With HSE06+D3(BJ), we obtain for AsS5F (space group No. 1) a volume of 22.4 Å³/atom.
Calculations on TiIrCoAl (space group No. 216) (16 GPa) with r2SCAN+rVV10 yield a volume of 12.5 Å³/atom.